DFT results

crystal & space group & functional & gap slope with pressure [meV/GPa] & theoretical gap slope with log volume [eV] & theoretical least direct gap slope with log volume [eV] & log moment slope with log volume & hydrostatic bulk modulus [GPa] \\
\hline
LaCrF6 & Fm-3m & r2SCAN+U & 31.9 & -2.66 & -2.67 & 0.06 & 83.4 \\